DFT (LDA) predicts that Au3 K1 Na2 P1 Sb1 in R3m, rhombohedral has a G_VRH of 16.65 GPa, an aggregate Young's modulus Y (VRH) of 43.60 GPa, a C11 of 61.73 GPa, a C12 of 29.71 GPa, a C13 of 24.56 GPa and a C33 of 61.52 GPa. DFT (LDA) predicts that Sr2CdO3 in I4/mmm has a G_VRH of 64.68 GPa, an aggregate Young's modulus Y (VRH) of 163.7 GPa, a C11 of 193.2 GPa, a C12 of 84.73 GPa and a C13 of 64.74 GPa. PET-OMat-S (machine-learned potential) predicts that Ca1 Ir1 Sn1 in P4/nmm, tetragonal has a G_VRH of 37.28 GPa, an aggregate Young's modulus Y (VRH) of 93.86 GPa, a C11 of 136.0 GPa, a C12 of 42.82 GPa, a C13 of 37.00 GPa and a C33 of 90.48 GPa. PET-OMat-S (machine-learned potential) predicts that ZnZr3 in P-6m2 has a G_VRH of 21.21 GPa, an aggregate Young's modulus Y (VRH) of 58.42 GPa, a C11 of 99.94 GPa, a C12 of 60.70 GPa, a C13 of 69.11 GPa and a C33 of 122.2 GPa. DFT-PBEsol gives Hg6 S5 Se1 in P3m1, trigonal a G_VRH of 15.45 GPa, an aggregate Young's modulus Y (VRH) of 42.59 GPa, a C11 of 80.48 GPa, a C12 of 51.57 GPa, a C13 of 42.46 GPa and a C33 of 91.45 GPa. PET-OMat-S (machine-learned potential) predicts that Mg1 Pd1 Si2 Sr1 in I-4m2, tetragonal has a G_VRH of 45.34 GPa, an aggregate Young's modulus Y (VRH) of 112.2 GPa, a C11 of 113.5 GPa, a C12 of 40.31 GPa, a C13 of 49.57 GPa and a C33 of 139.0 GPa. PET-MAD-S 1.6 (machine-learned potential) predicts that Sb1 Te1 Y2 in R-3m, rhombohedral has a G_VRH of 31.02 GPa, an aggregate Young's modulus Y (VRH) of 78.89 GPa, a C11 of 101.5 GPa, a C12 of 30.78 GPa, a C13 of 42.96 GPa and a C33 of 82.04 GPa. PET-MAD-S 1.6+D3(BJ) (machine-learned potential) predicts that HfTi3Ge2C6 in P3m1 has a G_VRH of 70.47 GPa, an aggregate Young's modulus Y (VRH) of 183.7 GPa, a C11 of 273.8 GPa, a C12 of 98.84 GPa, a C13 of 92.66 GPa and a C33 of 285.0 GPa. PET-OMat-S (machine-learned potential) gives Ir5 Si1 in Cmmm, orthorhombic a G_VRH of 117.8 GPa, an aggregate Young's modulus Y (VRH) of 312.9 GPa, a polycrystalline Poisson's ratio ν (Hill average) of 0.329, a speed of sound (longitudinal, polycrystalline) of 4.893 km s⁻¹, an aggregate shear-wave velocity V_S of 2.472 km s⁻¹ and a Debye temperature from elastic constants of 340.7 K. PET-MAD-S 1.6 (machine-learned potential) gives Ag1 Cu2 Sb1 Se4 in I-42m, tetragonal a G_VRH of 15.46 GPa, an aggregate Young's modulus Y (VRH) of 42.63 GPa, a C11 of 70.38 GPa, a C12 of 54.64 GPa, a C13 of 52.02 GPa and a C33 of 70.79 GPa. PET-OMAD-S (machine-learned potential) predicts that Al1 Rh1 Ru1 Ti1 in F-43m, cubic has a G_VRH of 116.8 GPa, an aggregate Young's modulus Y (VRH) of 294.7 GPa, a C11 of 371.6 GPa, a C12 of 122.5 GPa, a C44 of 112.0 GPa and a polycrystalline Poisson's ratio ν (Hill average) of 0.261. rVV10 gives V4Se4Br3Cl in Cm a G_VRH of 18.87 GPa, an aggregate Young's modulus Y (VRH) of 47.63 GPa, a Γ-point frequency of the computational cell's topmost phonon branch of 315.4 1/cm, a maximum site-projected spin moment of 1.882 μ_B and a polycrystalline Poisson's ratio ν (Hill average) of 0.262.